Computed values

Nb5CuAl4 (space group P4/mmm), +1.6% biaxial strain in the (110) plane, other dimensions held
functional: r2SCAN meta-GGA
density of states N(E) averaged over approximately EF ± 0.2 eV: 0.573 states/eV per atom
E_strain: 7.771 meV per atom
mean in-plane normal stress in the tension-positive convention: 4.755 GPa

Mg5BeNiSe8 (magnesium beryllium nickel selenide) (space group Immm)
functional: HSE06 hybrid DFT
volume per atom: 20.3 A^3/atom

ordered Hg0.4Zn0.6S0.2Se0.8 (space group R3m)
functional: HSE06 hybrid DFT
calculated bandgap energy: 0.85 eV

Cs3MoO3H3 (space group R3), +1% strain applied along the [1-100] axis
functional: HSE06 hybrid DFT
calculated direct band gap: 4.151 eV
E_strain: 0.126 meV per atom
uniaxial stress (+ tensile, − compressive): 0.276 GPa

Pb4Hg2S5Se (space group P3m1)
functional: r2SCAN meta-GGA
remark: doubtful
hole effective mass (harmonic mean over directions): 0.247 mₑ

Pt-Ni compound Pt3Ni (space group P4/mmm)
functional: DFT (PBEsol)
enthalpy of formation: -0.05 eV atom⁻¹

ordered Cd0.5Mg0.5O (space group I-42d)
functional: DFT-LDA
calculated bandgap energy: 1.13 eV

V2MoO8 (space group Cmm2), +0.75% uniaxial strain along [100]
functional: TASK
calculated bandgap energy: 1.42 eV

Y3Sc2SiTe5 (space group C2/m), +1.6% biaxial strain in the (010) plane
functional: r2SCAN+D3(BJ)
density of states N(E) averaged over approximately EF ± 0.4 eV: 0.310 states/eV per atom
E_strain: 6.376 meV per atom
mean in-plane normal stress in the tension-positive convention: 2.082 GPa

Pu-Rh compound PuRh3 (space group Pm-3m), (111) biaxial strain, ε∥ = +3.6%, ε⊥ = 0
functional: DFT-LDA
calculated bandgap energy: 0.00 eV
measured: unstrained PuRh3 (AuCu3 type, Pm-3m): band gap = 0 eV (metallic, no gap)

SnSi2O6 (space group C222), P2 configuration, 67% heteroatomic pairs
functional: DFT-LDA
remark: doubtful: it includes the strain energy of another functional's geometry
enthalpy of formation: -2.38 eV atom⁻¹

BaNiF6 (barium nickel fluoride) (space group R-3m), (0001)-plane biaxial strain: +4.5%
functional: SevenNet-l3i5 (machine-learned potential)
E_strain: 13.42 meV per atom
mean in-plane normal stress in the tension-positive convention: 2.988 GPa